Calculated properties

Cs<sub>2</sub>RbBi (P6<sub>3</sub>/mmc, No. 194) / r²SCAN+rVV10 / bulk modulus: 10 GPa
Li<sub>3</sub>MgHf<sub>12</sub>N<sub>16</sub> (C2/m, No. 12) / r²SCAN / bulk modulus: 250 GPa